HSE06 on r2SCAN geometries predicts that the metal with the most spin at an O vacancy holding one H (charge 0; with one electron trapped on metals) in amorphous InGaZnO4 (remark: not checked against measurements; a learned potential made the glass; this method's Ga and In couplings were 30 to 70% too small in two measured radicals; the isotropic part lacks core polarization; such forms are almost never the stable ones; most sites may ionize in a larger cell; some sites aren't minima in HSE06; some sites ionize in HSE06; some sites have a separate and much higher structure than the next lower charge's) has an a_iso(¹¹⁵In), mean of 4 sites with 5 O bonded of 3042 MHz.